Calculated properties

When a (010)-cut slab of CaZrSi$_{2}$ (~8 Å thick, indexed on the ordered crystal's axes, outermost Ca replaced by La) is calculated with PBE, the work function φ is 3.3 eV.

We ran LDA on the (010) surface of HfWO4 in Cmmm (3.5 Å film) and found that its work function φ is 4.8 eV.

We ran PBEsol on the (111) surface of L12 AgPt3 in Pm-3m (9.1 Å film) and found that its work function φ is 5.4 eV.

When the (110) facet of NiCu in C2/m (7.1 Å thick) is calculated with WC, the work function φ is 4.3 eV.

When the (110) facet of Fe$_{2}$CoPd in P4/mmm (3.9 Å thick) is calculated with LDA, the work function φ is 4.9 eV.

We ran r2SCAN on a (001)-cut slab of vanadium monoboride (VB) (roughly 9 Å in thickness, outermost V sites occupied by Ni) and found that its work function φ is 5.3 eV.

When the (100) facet of ZrCuInBi in P4/nmm (4.2 Å thick) is calculated with PBE, the work function φ is 4.4 eV.

We ran PBE on the (001) facet of C54-titanium disilicide (4.3 Å thick) and found that its work function φ is 4.0 eV. Measurements on TiSi2 (Fddd) find a work function of 4 eV (approximate mid-value of reported values).

We ran PBE on the (11$\bar{2}$0) facet of VTaC$_{2}$ in R$\bar{3}$m (7.7 Å thick) and found that its work function φ is 4.0 eV.

When the (10$\bar{1}$0) facet of TiNbRu$_{4}$Al$_{2}$ in R$\bar{3}$m (6.2 Å thick) is calculated with WC, the work function φ is 4.0 eV.

We ran r2SCAN on the (11$\bar{2}$0) facet of L11 PtCu (5.5 Å thick) and found that its work function φ is 5.1 eV.

When the (11$\bar{2}$0) facet of molybdenum phosphide (MoP) in P$\bar{6}$m2 (6.5 Å thick) is calculated with PBE, the work function φ is 4.6 eV.

We ran PBEsol on the (11$\bar{2}$0) facet of palladium(II) selenide (PdSe) in P6$_{3}$/mmc (7.6 Å thick) and found that its work function φ is 5.1 eV.

When the (010) facet of ordered TaAs$_{0.5}$P$_{0.5}$ in Imm2 (6.8 Å thick) is calculated with revPBE, the work function φ is 4.6 eV.

When the (0001) surface of InAlTe3 in R-3 (13.0 Å film) is calculated with PBEsol (remark: doubtful), the work function φ is 5.4 eV.

We ran PBEsol on the (100) surface of RuCoSi2 in P21 (9.1 Å film) and found that its work function φ is 4.5 eV.